Computed values

- CuPt3BS5 (P2221): HSE calculated bandgap energy 1.5 eV
- Li3Ba2NbN4 (Pnnm): HSE calculated bandgap energy 2.3 eV
- Rb4La2BiSbF16 (P1): HSE calculated bandgap energy 5.8 eV
- Cu3TaTe4 (P-43m): HSE calculated bandgap energy 1.8 eV